Calculated properties

HLE17 gives tetragonal Ga$_2$PtSrSi (I4mm, tetragonal) (at 10 GPa) a theoretical VBM–CBM gap of 0.00 eV.
HSE06 hybrid DFT gives tetragonal Pd$_5$FeSb (P4/mmm, tetragonal) (ε_[110] = -0.75%, uniaxial) an electronic DOS in a window of about ±0.4 eV centered on the Fermi energy of 0.202 states/eV per atom and a highest spin moment of any atom of 3.938 μ_B.
HSE06 hybrid DFT predicts that tetragonal RuSr$_2$LiO$_6$ (I4/m, tetragonal) has a total magnetic moment per atom of 0.10 μB per atom.
GGA-PBEsol gives Co3Ni (R-3m) a volume per atom of 10.4 Å³ per atom.
WC gives trigonal AlLaSi$_2$ (P-3m1, trigonal) an electronic DOS in a window of about ±0.2 eV centered on the Fermi energy of 0.312 states/eV per atom.
HSE06 hybrid DFT predicts that tetragonal Zn$_2$Rh$_4$TiGe (P4/mmm, tetragonal) (biaxially strained by +2% in the (001) plane) has a theoretical VBM–CBM gap of 0.00 eV.
HSEsol predicts that hexagonal GaTa$_2$C (P6$_3$/mmc, hexagonal) (at 15 GPa) has a volume per atom of 13.1 Å³ per atom.
mTASK gives triclinic C$_{18}$H$_{18}$Br$_2$N$_2$O$_2$ (P-1, triclinic) a theoretical VBM–CBM gap of 4.50 eV.